Computed values

Task: estimate the r²SCAN+rVV10 result for Ta₂MoCo₉ (P3̄m1, no. 164).
Answer: formation enthalpy 0.00 eV per atom